Crystal  Case  Theory  Lowest Wiberg bond order from Ga to the ligand's ring N  Highest Wiberg bond order from Ga to the ligand's ring N  Minimum gallium–water Wiberg bond index  max Wiberg BO for Ga–aqua bonds
triply charged cation [Ga(C$_{10}$H$_{8}$N$_{2}$)(H$_{2}$O)$_{4}$]³⁺ in water  octahedral, singlet, ligand bound by 2 ring N; ligand, in any protonation state: 2,2′-bipyridine  ωB97M-V/SMD//B3LYP-D4 with no outer waters  0.44  0.45  0.38  0.40